DFT results

compound, space group, case, functional, formation energy [eV]
Hf3TaN2, #63, "neutral point defect V(N), at the N-rich extreme", r²SCAN, 3.33
InSnTe, #166, "neutral point defect V(Te), at the Te-rich extreme", r²SCAN+rVV10, 2.64
LaAgAs2, #57, "neutral point defect V(Ag), at the Ag-rich extreme", r²SCAN, 0.84
CrUO4, #60, "neutral point defect V(O), at the O-rich extreme", r²SCAN+U, 5.13
TlGe3SbTe5, Cm, "neutral Te vacancy, Te-rich", r²SCAN+rVV10, 1.30
Cu2In2Te3S, C2, "neutral S vacancy, S-rich", r²SCAN, 2.43
BaCa2RuO5, Immm, "neutral O vacancy, O-rich", r²SCAN, 4.06
MgIr2O6, #136, "neutral point defect V(O), at the O-rich extreme", r²SCAN, 3.31
YHf2N3, #164, "neutral point defect V(N), at the N-rich extreme", r²SCAN, 3.82
Mg3Al14O24, #8, "neutral point defect V(O), at the O-rich extreme", r²SCAN, 6.88
CdBeSe2, #33, "neutral point defect V(Se), at the Se-rich extreme", r²SCAN+rVV10, 3.24
Ba3BiRu2O9, C2/c, "neutral O vacancy, O-rich", r²SCAN, 3.35
Pt5S4, #14, "neutral point defect V(S), at the S-rich extreme", r²SCAN, 2.05
YNiSi, #62, "neutral point defect V(Ni), at the Ni-rich extreme", r²SCAN, 1.62
MgRh3B2, #191, "neutral point defect V(Mg), at the Mg-rich extreme", r²SCAN, 1.89
TmHfN2, P4/mmm, "neutral N vacancy, N-rich", r²SCAN, 4.09